Relaxed structures from a DFT study of interstitial O near the interface of SiO2 on the polar faces of 4H-SiC

They can include metastable forms and reference structures, such as a clean host or a free molecule. Learned potentials proposed many of the starting structures, and made any amorphous part.

A periodic cell (C91H8O64Si120, charge -2), relaxed in r2SCAN:
283
Lattice="11.0972 0 0 -0.4268 11.089 0 -0.8096 0.6209 25.9901" pbc="T T T"
C 4.941 1.644 0.66
C 1.002 5.279 0.745
C 6.206 6.816 0.677
C 3.199 7.56 0.659
C 8.297 9.034 0.699
C 10.889 0.101 0.772
C 7.987 1.026 0.753
C 1.93 2.363 0.798
C 10.044 3.037 0.805
C 7.059 3.881 0.783
C 4.085 4.591 0.837
C 9.217 6.055 0.818
C 0.211 8.274 0.817
C 5.327 9.793 0.79
C 2.355 10.521 0.758
Si 2.816 5.793 1.217
Si 6.608 2.172 1.333
Si 3.663 2.925 1.313
Si 5.723 5.094 1.312
Si 7.874 7.304 1.331
Si 4.896 8.038 1.293
Si 1.949 8.77 1.328
Si 7.047 10.307 1.274
Si 4.059 11.031 1.343
Si 1.511 0.637 1.371
Si 0.644 3.561 1.389
Si 8.757 4.307 1.388
Si -0.187 6.566 1.433
Si 10.012 9.486 1.368
Si 9.663 1.348 1.499
C 6.615 2.138 3.24
C 2.747 5.834 3.205
C 7.901 7.308 3.234
C 4.906 8.044 3.213
C 1.926 8.784 3.243
C 7.052 10.296 3.202
C 4.057 11.016 3.245
C 1.495 0.644 3.27
C 9.626 1.372 3.341
C 3.634 2.848 3.251
C 0.645 3.591 3.281
C 8.761 4.343 3.272
C 5.782 5.104 3.25
C -0.203 6.557 3.3
C 10.021 9.507 3.263
Si 2.367 4.108 3.846
Si 4.469 6.316 3.826
Si 6.608 8.549 3.824
Si 3.633 9.281 3.848
Si 6.187 0.416 3.853
Si 3.207 1.149 3.879
Si 0.238 1.876 3.916
Si 8.317 2.62 3.883
Si 5.33 3.378 3.853
Si 10.47 4.828 3.889
Si 7.464 5.584 3.865
Si 1.516 7.057 3.871
Si 9.601 7.789 3.879
Si 0.645 10.006 3.871
Si 8.746 10.734 3.892
C 4.473 6.33 5.748
C 6.608 8.551 5.742
C 6.186 0.404 5.762
C 3.199 1.143 5.79
C 0.219 1.881 5.803
C 8.315 2.62 5.777
C 5.335 3.366 5.767
C 2.358 4.107 5.766
C 10.462 4.837 5.781
C 7.472 5.588 5.769
C 1.501 7.066 5.776
C 9.6 7.797 5.776
C 3.626 9.286 5.764
C 0.635 10.015 5.781
C 8.74 10.742 5.785
Si 1.496 0.65 6.405
Si 9.595 1.382 6.38
Si 6.603 2.125 6.377
Si 3.631 2.873 6.387
Si 0.656 3.614 6.382
Si 8.747 4.351 6.373
Si 5.751 5.101 6.359
Si 2.777 5.833 6.382
Si -0.204 6.569 6.372
Si 7.883 7.318 6.364
Si 4.902 8.052 6.366
Si 1.922 8.787 6.387
Si 10.026 9.519 6.393
Si 7.029 10.264 6.389
Si 4.053 11.005 6.39
C 1.488 0.659 8.303
C 9.588 1.381 8.264
C 6.596 2.117 8.27
C 3.628 2.873 8.296
C 0.652 3.617 8.268
C 8.742 4.348 8.261
C 5.742 5.104 8.254
C 2.771 5.835 8.29
C -0.206 6.574 8.257
C 7.874 7.327 8.251
C 4.901 8.057 8.273
C 1.918 8.793 8.287
C 10.022 9.527 8.29
C 7.026 10.271 8.295
C 4.049 11.008 8.298
Si 10.046 3.097 8.85
Si 7.003 3.849 8.841
Si 9.171 6.106 8.832
Si 7.885 0.909 8.916
Si 4.897 1.639 8.938
Si 1.921 2.391 8.92
Si 4.047 4.6 8.912
Si 1.061 5.34 8.905
Si 6.174 6.824 8.891
Si 3.2 7.563 8.909
Si 0.209 8.294 8.901
Si 8.307 9.039 8.907
Si 5.321 9.775 8.924
Si 2.344 10.516 8.918
Si -0.655 11.257 8.909
C 10.05 3.088 10.714
C 6.988 3.843 10.699
C 9.164 6.115 10.687
C 7.883 0.917 10.836
C 1.914 2.402 10.829
C 4.047 4.603 10.822
C 1.054 5.34 10.816
C 6.17 6.827 10.798
C 3.2 7.573 10.816
C 0.199 8.292 10.8
C 8.3 9.041 10.81
C 5.316 9.779 10.837
C 2.334 10.521 10.813
C -0.664 11.268 10.808
C 4.89 1.64 10.873
Si 8.735 4.349 11.108
Si 1.477 0.671 11.41
Si 0.603 3.614 11.437
Si 5.775 5.089 11.396
Si 2.772 5.848 11.423
Si -0.255 6.557 11.398
Si 7.885 7.295 11.398
Si 1.902 8.798 11.421
Si 10.018 9.538 11.404
Si 7.024 10.276 11.448
Si 9.591 1.421 11.454
Si 6.61 2.159 11.459
Si 3.611 2.891 11.484
Si 4.903 8.059 11.468
Si 4.027 10.991 11.489
C 8.736 4.336 12.835
C 1.476 0.673 13.269
C 5.815 5.081 13.285
C 2.79 5.867 13.308
C -0.287 6.532 13.308
C 7.899 7.269 13.3
C 1.876 8.795 13.301
C 10.015 9.555 13.279
C 7.017 10.28 13.341
C 9.584 1.451 13.437
C 6.618 2.177 13.403
C 3.589 2.91 13.438
C 0.562 3.618 13.378
C 4.912 8.056 13.419
C 4.017 10.976 13.421
Si 7.638 5.435 13.813
Si 8.357 2.877 13.893
Si 2.26 4.192 13.941
Si 10.2 4.787 13.851
Si 4.543 6.299 13.919
Si 1.427 7.064 13.88
Si 9.594 7.814 13.866
Si 0.615 10.044 13.894
Si 8.727 10.778 13.937
Si 6.166 0.428 13.983
Si 3.158 1.145 13.967
Si 0.227 1.875 13.986
Si 5.34 3.415 13.973
Si 6.654 8.526 13.97
Si 3.546 9.21 14.059
C 8.729 4.402 15.16
H 1.283 7.128 15.326
O 2.034 4.524 15.518
O 9.522 7.954 15.501
O 0.66 10.22 15.542
O 6.057 0.442 15.601
O 2.941 1.033 15.6
O 5.457 3.639 15.611
O 4.726 6.171 15.558
O 6.965 8.569 15.606
O 8.723 10.525 15.57
O 0.421 1.672 15.65
O 3.292 8.925 15.681
Si 8.461 9.017 16.14
Si 1.512 0.556 16.233
H 8.716 4.443 16.246
Si 5.103 4.924 16.538
H 10.33 1.798 17.048
Si 2.304 5.127 16.981
O 2.341 6.743 17.121
Si 2.987 8.245 17.148
Si 6.146 0.786 17.166
O 7.371 1.813 17.371
O 3.773 4.594 17.402
O 4.798 1.531 17.687
O 6.184 5.307 17.668
O 8.684 8.992 17.709
O 1.613 0.426 17.834
O 9.942 1.556 17.9
O 1.23 4.343 17.892
O 4.423 8.209 17.875
O 5.945 10.446 17.911
O 1.979 9.108 18.079
Si 8.564 2.207 18.392
O 8.686 3.834 18.476
O 8.86 6.538 18.719
Si 5.47 9.11 18.707
Si 8.296 8.043 18.956
O 6.684 8.101 19.046
Si 1.408 10.343 18.973
Si 4.426 2.27 19.09
O 2.854 2.624 19.177
Si 1.645 3.686 19.321
Si 5.802 5.078 19.274
O 5.341 3.542 19.404
Si 8.647 5.113 19.479
O -0.017 10.064 19.665
O 8.166 1.563 19.817
H 4.79 6.009 19.753
O 0.379 2.967 20.02
O 7.169 5.215 20.133
O 4.805 9.607 20.081
O 4.862 1.216 20.216
O 2.057 4.99 20.173
O 2.447 10.68 20.191
O 8.917 8.692 20.272
O 9.776 4.915 20.606
Si 3.995 10.846 20.728
Si 10.004 9.743 20.844
Si -0.486 3.661 21.226
Si 8.664 1.277 21.331
O 9.207 11.066 21.333
Si 1.771 5.38 21.722
O 9.566 2.563 21.765
O 1.124 6.859 21.795
O -0.365 9.012 22.061
O 7.328 1.097 22.24
O 0.62 4.297 22.245
O 4.475 10.896 22.269
O 3.235 5.271 22.361
Si 0.135 7.667 22.812
Si 6.026 0.632 23.138
O 9.951 6.699 23.146
O 5.258 1.862 23.846
Si 3.684 5.435 23.938
O 8.858 4.432 24.107
O 5.21 6.05 24.091
O 0.871 8.098 24.148
O 2.717 1.448 24.347
O 9.841 2.046 24.335
O 3.716 3.872 24.346
O 6.767 8.317 24.267
O 4.13 8.401 24.328
O 8.714 10.443 24.325
O 6.159 10.767 24.306
O 0.054 11.221 24.342
O 2.6 6.501 24.443
O 2.384 9.91 24.373
Si 9.61 5.855 24.479
Si 2.477 8.216 24.725
Si 3.999 2.354 24.766
Si 5.402 7.533 24.777
Si 7.316 9.753 24.829
Si 1.584 11.17 24.885
Si 9.702 11.632 24.897
Si 8.847 3.108 25.07
O 7.512 2.106 25.343
O -0.088 5.636 25.301
O 8.56 6.737 25.353
H 1.085 3.012 25.691
H 6.245 4.523 25.676
H -0.593 8.838 25.712
H 4.46 10.403 25.687

A periodic cell (C91H8O64Si120, charge -2), relaxed in r2SCAN:
283
Lattice="11.0972 0 0 -0.4268 11.089 0 -0.8096 0.6209 25.9901" pbc="T T T"
C 6.16 6.821 0.649
C 3.173 7.609 0.642
C 7.966 1.039 0.743
C 4.931 1.641 0.667
C 8.277 9.024 0.699
C 10.862 0.106 0.773
C 1.897 2.38 0.789
C 10.022 3.047 0.797
C 7.029 3.892 0.776
C 4.039 4.621 0.764
C 0.979 5.299 0.758
C 9.199 6.067 0.787
C 0.191 8.287 0.811
C 5.31 9.806 0.786
C 2.328 10.559 0.768
Si 2.785 5.81 1.2
Si 6.592 2.182 1.339
Si 3.636 2.946 1.272
Si 5.68 5.099 1.285
Si 7.845 7.3 1.314
Si 4.885 8.055 1.301
Si 1.911 8.807 1.339
Si 7.035 10.317 1.264
Si 1.475 0.665 1.382
Si 0.618 3.578 1.39
Si 8.734 4.318 1.368
Si -0.214 6.579 1.433
Si 9.987 9.492 1.372
Si 4.044 11.048 1.358
Si 9.641 1.361 1.494
C 6.599 2.149 3.24
C 3.617 2.868 3.224
C 5.754 5.112 3.229
C 2.73 5.857 3.188
C 7.877 7.311 3.218
C 4.886 8.057 3.206
C 1.907 8.802 3.24
C 7.037 10.307 3.193
C 4.04 11.028 3.249
C 1.473 0.661 3.272
C 9.607 1.384 3.335
C 0.624 3.604 3.279
C 8.741 4.356 3.257
C -0.224 6.572 3.296
C 10.002 9.517 3.261
Si 5.31 3.389 3.845
Si 2.35 4.124 3.833
Si 4.45 6.326 3.82
Si 6.593 8.56 3.819
Si 6.174 0.427 3.853
Si 3.19 1.169 3.872
Si 0.217 1.892 3.919
Si 8.301 2.633 3.879
Si 10.449 4.841 3.884
Si 7.44 5.59 3.853
Si 1.495 7.071 3.867
Si 9.578 7.798 3.875
Si 3.615 9.295 3.851
Si 0.623 10.022 3.874
Si 8.728 10.747 3.89
C 4.458 6.341 5.74
C 6.594 8.56 5.733
C 6.173 0.414 5.757
C 3.185 1.157 5.781
C 0.204 1.892 5.801
C 8.302 2.631 5.771
C 5.32 3.376 5.758
C 2.345 4.12 5.755
C 10.446 4.848 5.774
C 7.455 5.596 5.757
C 1.486 7.078 5.768
C 9.583 7.806 5.77
C 3.612 9.296 5.76
C 0.621 10.026 5.779
C 8.726 10.752 5.78
Si 1.483 0.662 6.404
Si 9.582 1.393 6.38
Si 6.59 2.136 6.374
Si 3.617 2.886 6.384
Si 0.643 3.626 6.379
Si 8.733 4.361 6.37
Si 5.737 5.109 6.356
Si 2.764 5.844 6.378
Si -0.219 6.579 6.37
Si 7.868 7.325 6.36
Si 4.889 8.061 6.365
Si 1.908 8.797 6.387
Si 10.011 9.528 6.393
Si 7.017 10.273 6.388
Si 4.04 11.017 6.388
C 5.732 5.112 8.248
C 7.864 7.334 8.245
C 1.479 0.668 8.299
C 9.578 1.389 8.26
C 6.587 2.125 8.265
C 3.618 2.882 8.29
C 0.644 3.627 8.263
C 8.733 4.356 8.255
C 2.762 5.843 8.284
C -0.215 6.582 8.252
C 4.892 8.065 8.268
C 1.909 8.801 8.284
C 10.012 9.534 8.286
C 7.017 10.278 8.29
C 4.04 11.017 8.292
Si 10.039 3.105 8.849
Si 6.995 3.857 8.839
Si 9.162 6.114 8.83
Si 7.877 0.916 8.916
Si 4.888 1.648 8.936
Si 1.912 2.4 8.92
Si 4.038 4.608 8.911
Si 1.053 5.348 8.904
Si 6.166 6.831 8.89
Si 3.192 7.57 8.91
Si 0.2 8.302 8.901
Si 8.298 9.046 8.906
Si 5.313 9.783 8.924
Si 2.336 10.524 8.917
Si -0.663 11.265 8.909
C 10.047 3.093 10.712
C 6.986 3.848 10.694
C 9.161 6.12 10.682
C 7.88 0.922 10.833
C 1.91 2.409 10.826
C 4.042 4.609 10.819
C 1.051 5.345 10.814
C 6.167 6.831 10.793
C 3.196 7.577 10.815
C 0.195 8.297 10.796
C 8.296 9.046 10.807
C 5.313 9.785 10.834
C 2.331 10.526 10.809
C -0.667 11.274 10.805
C 4.886 1.646 10.868
Si 8.732 4.354 11.108
Si 1.474 0.676 11.41
Si 0.601 3.62 11.442
Si 5.772 5.093 11.394
Si 2.769 5.852 11.43
Si -0.257 6.562 11.398
Si 7.882 7.3 11.397
Si 1.899 8.802 11.421
Si 10.014 9.543 11.404
Si 9.588 1.425 11.458
Si 6.607 2.164 11.458
Si 3.608 2.897 11.487
Si 4.902 8.063 11.469
Si 7.021 10.281 11.451
Si 4.025 10.997 11.488
C 8.738 4.339 12.833
C 1.477 0.677 13.266
C 5.817 5.082 13.278
C 2.791 5.869 13.315
C -0.285 6.534 13.303
C 7.901 7.272 13.296
C 1.878 8.798 13.297
C 10.016 9.559 13.276
C 7.019 10.283 13.343
C 9.585 1.452 13.44
C 6.619 2.18 13.395
C 3.59 2.914 13.438
C 0.564 3.622 13.382
C 4.917 8.057 13.415
C 4.02 10.979 13.417
Si 7.638 5.438 13.811
Si 8.357 2.879 13.893
Si 10.201 4.79 13.852
Si 4.549 6.299 13.923
Si 1.427 7.067 13.885
Si 9.596 7.816 13.862
Si 0.618 10.048 13.893
Si 8.729 10.777 13.945
Si 6.168 0.434 13.986
Si 3.161 1.148 13.966
Si 0.231 1.878 13.991
Si 5.344 3.417 13.972
Si 2.262 4.196 13.96
Si 6.659 8.528 13.976
Si 3.551 9.211 14.054
C 8.727 4.406 15.159
H 1.278 7.133 15.331
O 2.041 4.515 15.537
O 9.533 7.948 15.493
O 0.665 10.223 15.538
O 6.062 0.468 15.601
O 2.951 1.032 15.597
O 0.436 1.675 15.65
O 5.476 3.635 15.604
O 4.759 6.168 15.554
O 6.981 8.562 15.608
O 8.731 10.514 15.575
O 3.304 8.92 15.668
Si 1.525 0.555 16.237
H 8.712 4.446 16.246
Si 8.478 9.006 16.152
Si 5.139 4.921 16.542
Si 2.332 5.109 17.012
H 10.366 1.82 17.066
O 2.375 6.731 17.105
Si 3.032 8.224 17.137
Si 6.171 0.77 17.178
O 7.381 1.811 17.396
O 3.812 4.585 17.399
O 4.813 1.459 17.739
O 6.233 5.294 17.659
O 8.733 8.953 17.716
O 4.493 8.172 17.815
O 1.207 11.499 17.833
O 9.951 1.51 17.881
O 1.28 4.342 17.945
O 6.024 10.407 17.861
O 2.046 9.102 18.073
Si 8.595 2.176 18.412
O 8.73 3.798 18.514
O 8.917 6.5 18.748
Si 5.531 9.076 18.654
Si 8.356 8.004 18.972
O 6.741 8.081 19.048
Si 1.446 10.323 18.965
Si 4.455 2.256 19.125
O 2.897 2.637 19.212
Si 5.847 5.052 19.272
O 5.426 3.5 19.367
Si 1.681 3.705 19.405
Si 8.701 5.076 19.524
H 4.823 5.981 19.719
O 0.026 10.026 19.656
O 8.217 1.488 19.824
O 0.404 2.917 20.025
O 4.822 9.591 19.993
O 7.207 5.199 20.143
O 2.476 10.664 20.188
O 4.884 1.211 20.276
O 1.992 4.974 20.295
O 8.983 8.649 20.294
O 9.808 4.873 20.666
Si 4.032 10.807 20.69
Si 10.078 9.698 20.859
Si 8.731 1.23 21.336
Si -0.404 3.628 21.263
O 9.276 11.013 21.368
O 1.243 6.804 21.734
O 9.611 2.519 21.773
O 3.685 4.928 21.953
Si 1.975 5.303 21.973
O -0.243 8.981 22.069
O 7.38 1.015 22.241
O 4.549 10.741 22.222
O 0.682 4.202 22.314
Si 0.286 7.597 22.739
Si 5.641 11.599 23.09
O 10.061 6.715 23.16
Si 3.876 5.161 23.554
O 2.34 5.648 23.688
O 5.223 1.634 23.85
O 5.199 6.051 23.986
O 8.863 4.457 24.11
O 1.081 8.008 24.092
O 9.786 2.03 24.336
O 4.163 3.803 24.34
O 3.935 8.182 24.262
O 6.676 8.282 24.271
O 8.723 10.384 24.343
O 6.179 10.7 24.308
O 0.029 11.242 24.345
O 2.643 1.607 24.378
O 2.429 10.117 24.374
Si 9.642 5.873 24.464
Si 5.319 7.473 24.749
Si 4.073 2.292 24.772
Si 2.44 8.533 24.78
Si 7.315 9.689 24.834
Si 1.536 11.329 24.911
Si 9.66 11.624 24.898
Si 8.82 3.124 25.057
O 7.465 2.141 25.335
O -0.087 5.651 25.326
O 8.586 6.781 25.325
H 1.037 3.04 25.682
H 6.203 4.511 25.669
H -0.63 8.853 25.706
H 4.464 10.448 25.684

A periodic cell (C91H8O64Si120, charge +1, net moment 1 μB), relaxed in r2SCAN:
283
Lattice="11.0972 0 0 -0.4268 11.089 0 -0.8096 0.6209 25.9901" pbc="T T T"
C 4.928 1.663 0.628
C 3.17 7.613 0.632
C 7.966 1.052 0.721
C 4.012 4.669 0.736
C 0.97 5.304 0.75
C 6.174 6.846 0.659
C 8.287 9.036 0.694
C 2.328 10.565 0.749
C 10.859 0.116 0.76
C 1.886 2.385 0.764
C 10.018 3.056 0.785
C 7.029 3.902 0.769
C 9.198 6.068 0.795
C 0.194 8.293 0.797
C 5.31 9.819 0.764
Si 6.592 2.187 1.335
Si 3.611 2.885 1.285
Si 5.755 5.147 1.33
Si 2.716 5.901 1.306
Si 7.859 7.331 1.336
Si 4.885 8.081 1.308
Si 1.908 8.828 1.337
Si 7.037 10.329 1.256
Si 4.04 11.054 1.343
Si 1.465 0.663 1.374
Si 0.604 3.58 1.393
Si 8.74 4.322 1.382
Si -0.224 6.605 1.449
Si 9.988 9.508 1.373
Si 9.636 1.369 1.491
C 6.595 2.158 3.226
C 3.617 2.899 3.195
C 5.732 5.12 3.217
C 2.728 5.868 3.206
C 7.877 7.322 3.222
C 4.883 8.072 3.202
C 1.906 8.813 3.231
C 7.037 10.317 3.181
C 4.039 11.044 3.229
C 1.472 0.674 3.257
C 9.604 1.393 3.326
C 0.619 3.614 3.27
C 8.736 4.363 3.257
C -0.224 6.581 3.296
C 10.003 9.526 3.255
Si 4.45 6.354 3.845
Si 6.592 8.578 3.829
Si 6.173 0.435 3.855
Si 3.185 1.177 3.867
Si 0.211 1.899 3.922
Si 8.299 2.638 3.886
Si 5.312 3.391 3.852
Si 2.334 4.131 3.85
Si 10.443 4.85 3.896
Si 7.442 5.602 3.863
Si 1.484 7.097 3.889
Si 9.576 7.815 3.891
Si 3.611 9.314 3.857
Si 0.621 10.036 3.88
Si 8.726 10.757 3.894
C 6.172 0.42 5.749
C 5.316 3.384 5.749
C 7.446 5.601 5.75
C 4.456 6.349 5.741
C 6.591 8.569 5.73
C 3.185 1.171 5.765
C 0.202 1.9 5.795
C 8.298 2.636 5.767
C 2.342 4.127 5.752
C 10.443 4.854 5.773
C 1.486 7.086 5.77
C 9.582 7.813 5.771
C 3.61 9.306 5.755
C 0.622 10.034 5.774
C 8.725 10.758 5.775
Si 1.482 0.67 6.409
Si 9.58 1.398 6.388
Si 6.589 2.139 6.381
Si 3.615 2.892 6.395
Si 0.638 3.63 6.39
Si 8.729 4.363 6.378
Si 5.734 5.114 6.369
Si 2.762 5.849 6.394
Si -0.221 6.583 6.383
Si 7.865 7.332 6.369
Si 4.888 8.072 6.376
Si 1.908 8.807 6.399
Si 10.011 9.536 6.402
Si 7.017 10.281 6.396
Si 4.04 11.026 6.393
C 5.728 5.115 8.248
C 7.861 7.337 8.242
C 1.479 0.673 8.295
C 9.576 1.393 8.26
C 6.583 2.128 8.262
C 3.615 2.887 8.289
C 0.642 3.631 8.264
C 8.729 4.36 8.252
C 2.759 5.847 8.286
C -0.216 6.586 8.254
C 4.889 8.069 8.268
C 1.908 8.805 8.284
C 10.011 9.539 8.285
C 7.015 10.282 8.287
C 4.037 11.022 8.288
Si 6.993 3.858 8.846
Si 9.161 6.116 8.837
Si 7.876 0.918 8.924
Si 4.886 1.651 8.945
Si 1.911 2.402 8.93
Si 10.037 3.107 8.858
Si 4.036 4.61 8.923
Si 1.052 5.349 8.917
Si 6.165 6.834 8.899
Si 3.191 7.572 8.921
Si 0.199 8.305 8.91
Si 8.298 9.048 8.912
Si 5.311 9.786 8.93
Si 2.334 10.527 8.924
Si -0.663 11.268 8.917
C 10.046 3.094 10.716
C 6.982 3.848 10.695
C 9.159 6.121 10.684
C 7.878 0.923 10.833
C 1.907 2.41 10.829
C 4.039 4.61 10.823
C 1.049 5.345 10.82
C 6.165 6.831 10.793
C 3.194 7.575 10.819
C 0.193 8.298 10.798
C 8.295 9.046 10.804
C 5.31 9.785 10.832
C 2.328 10.527 10.808
C -0.669 11.276 10.806
C 4.883 1.648 10.869
Si 8.726 4.358 11.116
Si 1.471 0.678 11.42
Si 5.769 5.095 11.404
Si 2.765 5.852 11.447
Si -0.261 6.563 11.41
Si 7.879 7.302 11.406
Si 1.896 8.803 11.43
Si 10.011 9.545 11.412
Si 9.584 1.426 11.469
Si 6.604 2.165 11.466
Si 3.603 2.899 11.5
Si 0.598 3.622 11.457
Si 4.899 8.064 11.478
Si 7.019 10.28 11.455
Si 4.02 10.999 11.493
C 8.739 4.332 12.838
C 1.476 0.674 13.272
C 5.816 5.077 13.283
C 2.787 5.863 13.334
C -0.286 6.531 13.309
C 7.901 7.267 13.3
C 1.878 8.794 13.3
C 10.015 9.555 13.279
C 7.022 10.275 13.339
C 9.584 1.449 13.442
C 6.618 2.174 13.398
C 3.586 2.913 13.447
C 0.562 3.619 13.393
C 4.918 8.053 13.418
C 4.018 10.976 13.412
Si 7.636 5.436 13.82
Si 8.354 2.877 13.902
Si 10.197 4.789 13.863
Si 4.548 6.296 13.932
Si 1.423 7.068 13.898
Si 9.595 7.814 13.871
Si 0.617 10.043 13.898
Si 6.168 0.422 13.978
Si 3.161 1.145 13.974
Si 0.227 1.872 14.002
Si 5.342 3.411 13.977
Si 2.254 4.191 13.986
Si 6.66 8.524 13.983
Si 8.728 10.774 13.951
Si 3.552 9.21 14.055
C 8.722 4.405 15.164
H 1.272 7.137 15.344
O 9.535 7.947 15.501
O 0.67 10.21 15.541
O 6.064 0.412 15.589
O 2.953 1.027 15.604
O 5.477 3.622 15.609
O 2.011 4.495 15.573
O 4.756 6.157 15.563
O 6.985 8.56 15.614
O 8.731 10.516 15.581
O 0.431 1.66 15.66
O 3.313 8.92 15.668
Si 1.527 0.541 16.236
H 8.705 4.446 16.25
Si 8.481 9.006 16.158
Si 5.137 4.907 16.541
Si 2.342 5.115 17.027
H 10.386 1.741 17.079
O 2.387 6.731 17.113
Si 3.053 8.221 17.132
Si 6.218 0.724 17.154
O 7.437 1.766 17.326
O 3.815 4.571 17.411
O 4.876 1.432 17.729
O 6.228 5.271 17.668
O 8.739 8.958 17.726
O 4.516 8.15 17.806
O 1.205 11.483 17.834
O 10.001 1.506 17.934
O 6.065 10.379 17.87
O 1.321 4.406 18.055
O 2.07 9.089 18.079
Si 8.605 2.153 18.375
O 8.725 3.778 18.47
O 8.921 6.48 18.707
Si 5.554 9.048 18.65
Si 8.372 7.986 18.963
Si 1.457 10.308 18.954
Si 4.5 2.198 19.109
O 6.759 8.056 19.069
O 2.918 2.525 19.153
Si 5.849 5.028 19.268
O 5.391 3.489 19.41
Si 1.762 3.611 19.404
Si 8.687 5.059 19.464
O 0.041 10.003 19.658
O 8.174 1.499 19.793
H 4.836 5.953 19.764
O 4.828 9.554 19.988
O 0.465 2.922 20.083
O 7.214 5.17 20.13
O 2.477 10.649 20.189
O 4.91 1.171 20.282
O 9.032 8.581 20.301
O 2.317 4.759 20.413
O 9.801 4.847 20.611
Si 4.034 10.767 20.675
Si 10.075 9.694 20.834
Si -0.482 3.59 21.232
Si 8.685 1.194 21.289
O 9.24 10.993 21.317
O 0.991 6.77 21.56
O 9.572 2.482 21.757
Si 1.701 5.331 21.782
O -0.249 9.051 22.112
O 7.359 0.97 22.219
O 4.523 10.691 22.223
O 0.565 4.259 22.315
Si 0.221 7.63 22.693
O 2.95 5.586 22.764
Si 5.637 11.531 23.064
O 10.018 6.771 23.184
O 5.25 1.55 23.881
O 1.248 7.801 23.944
Si 3.858 5.239 24.021
O 4.16 3.694 24.087
O 8.88 4.469 24.103
O 5.292 6.01 24.096
O 9.798 2.047 24.328
O 3.986 8.156 24.26
O 6.747 8.255 24.273
O 2.374 10.054 24.348
O 8.737 10.391 24.332
O 6.182 10.645 24.29
O 0.022 11.242 24.33
O 2.648 1.564 24.352
Si 9.63 5.888 24.465
Si 4.082 2.235 24.721
Si 2.471 8.486 24.75
Si 5.389 7.497 24.765
Si 7.346 9.686 24.825
Si 1.525 11.297 24.89
Si 9.66 11.636 24.883
Si 8.821 3.13 25.043
O 7.465 2.15 25.321
O 2.941 5.592 25.322
O -0.068 5.72 25.317
O 8.583 6.773 25.353
H 1.016 3.026 25.658
H 6.241 4.527 25.663
H -0.641 8.861 25.692
H 4.473 10.452 25.661
